First-principles data

α-cristobalite SiO2(101) with 4.9 single silanols per nm², reaction O-SnMe3* + NH3 → O-SnMe2(NH2)* + CH4 (co-reactant's ligand exchange; following O-H* + SnMe4 → O-SnMe3* + CH4; the grafted Sn is bonded to one O of the surface), 1.63 nm² cell | transition-state theory on r2SCAN+rVV10 (remark: this method missed its lab check on barriers; a higher saddle may lie on the way) | log10 of the barrier-crossing rate in s⁻¹ per vacant site from the gas phase at 100 °C and 1 Torr -9.4 | log10 of the barrier-crossing rate in s⁻¹ per vacant site from the gas phase at 200 °C and 1 Torr -7.1 | log10 of the barrier-crossing rate in s⁻¹ per vacant site from the gas phase at 300 °C and 1 Torr -5.5 | log10 of the barrier-crossing rate in s⁻¹ per vacant site from the gas phase at 400 °C and 1 Torr -4.4 | lg(k/s⁻¹) for passage over the barrier from the adsorbed state at 100 °C -7.9 | lg(k/s⁻¹) for passage over the barrier from the adsorbed state at 200 °C -3.8